According to PBEsol, silicon(IV) oxide [P1] (+2% axial strain in the [100] direction) (remark: doubtful: it relaxed to a cell whose proportions differ from the given one's by over 8%) has a calculated energy gap of 5.72 eV. Measurements on unstrained SiO2 (amorphous, fused silica) find a band gap of 9.0 eV (298 K).
At the rev-vdW-DF2 level, TaNiF6 [C2/m] (in the unit cell of PdTaF6) shows a largest on-site spin moment of 1.018 μ_B.